{"formula": "bare β-Mo2N(001)", "case": "reaction MoCl5 → MoCl4* + Cl*, 1.44 nm² cell", "xc": "r2SCAN+rVV10", "remark": "r2SCAN+rVV10's magnetism here may be an artefact; the slab has a lower form", "Mo–Cl separation at the saddle point for the bond that breaks [Å]": 3.00, "lower bound on the imaginary frequency along the reaction coordinate at the transition state [cm-1]": 94, "zero-point energy correction to the transition-state energy relative to the separated reactants [eV]": 0.02}